Within r2SCAN meta-GGA, GaIn$_{2}$Y (space group P4/mmm, no. 123) is found to have a free-carrier plasma frequency of 6.33 eV, a root-mean-square Fermi velocity of 9.04 ×10⁵ m/s, a product of electrical resistivity ρ and carrier mean free path λ of 11.9 ×10⁻¹⁶ Ω m², a smallest principal plasma frequency of 5.65 eV, a maximum Drude plasma frequency of 6.64 eV and a ρλ along the most favorable axis of 11.0 ×10⁻¹⁶ Ω m².